Zn4CdS2Te3 (R3m, No. 160), (11-20)-oriented surface, 8.3 Å film
functional: HISS+SOC
remark: doubtful: it includes the strain energy of another functional's geometry
surface formation energy: 0.28 J/m2

MnLi2TeO6 (C2, No. 5)
functional: HSE06
calculated band-gap energy: 3.89 eV

Sc2In3GaN6 (C2/m)
functional: HISS+SOC
calculated band-gap energy: 2.10 eV

Ni7GaAs2 (I4/mmm)
functional: PET-OMat-S (machine-learned potential)
average volume per atom: 12.7 Å^3/atom

SbTeCl (P3m1, No. 156), V_Cl^{×}, 27-atom cell
functional: rVV10
remark: doubtful
net spin magnetization integrated over the cell: 0.248 Bohr magnetons
maximum atom-resolved spin moment: 0.029 Bohr magnetons

MoHfN2 (P-6m2, No. 187), W_Hf, 12.5% W
functional: optB88-vdW
density of states N(E) averaged over approximately E_F ± 0.4 eV: 0.436 states/eV per atom

CrSeBr (P3m1, No. 156), V_Se^{×}, 27-atom cell
functional: LDA
net spin magnetization integrated over the cell: 29 Bohr magnetons
maximum atom-resolved spin moment: 3.830 Bohr magnetons

HgCd3Se4 (Pm, No. 6), V_Se^{×} (site 1 of 4), 32-atom cell, from the pure elements
functional: HSE06
remark: doubtful: it includes the strain energy of another functional's geometry
defect formation enthalpy ΔH_f: 2.28 eV

Sc3AsTe (P2_1/m, No. 11), (100)-oriented surface, 6.4 Å film
functional: LDA
remark: doubtful: it includes the strain energy of another functional's geometry
surface formation energy: 1.18 J/m2

In5AuPd6 (Immm, No. 71)
functional: PBEsol
average volume per atom: 16.9 Å^3/atom

MnTa4 (I4/m, No. 87), (110)-oriented surface, 5.1 Å film
functional: PBEsol
vacuum work function: 4.25 eV

NiAs-type AlP (P63/mmc)
functional: HISS
density of states N(E) averaged over approximately E_F ± 0.4 eV: 0.080 states/eV per atom

Ge5Si3C6 (Cm, No. 8)
functional: r2SCAN+SOC
density of states N(E) averaged over approximately E_F ± 0.4 eV: 0.101 states/eV per atom

BaGdO2 (R-3m), (11-20) surface, 5.3 Å film
functional: SevenNet-l3i5 (machine-learned potential)
surface formation energy: 0.61 J/m2

TaTi2Si2 (P4/mbm, No. 127), (100)-oriented surface, 10.0 Å film
functional: MS1
remark: doubtful: it includes the strain energy of another functional's geometry
surface formation energy: 2.77 J/m2

AuZn4Ga (P4/mmm)
functional: r2SCAN
formation energy from the elements: -0.07 eV/atom